crystal & case & method & N-H bond length (min) [angstrom] & d_max(N–H) [angstrom] & r(N_ads–Zr_surf) [angstrom] & hydrogen-bond distance from the donated H to the O acceptor [angstrom] & perpendicular height above the outermost heavy atom of the adsorbate-free substrate [angstrom] \\
\hline
clean m-ZrO2(-111) & N atom (bonded to 3 H, and to Zr of the surface; donating an H bond to O) of intact adsorbed NH3, coverage 0.75 per nm² & r2SCAN+rVV10 & 1.01 & 1.02 & 2.38 & 2.20 & 1.2 \\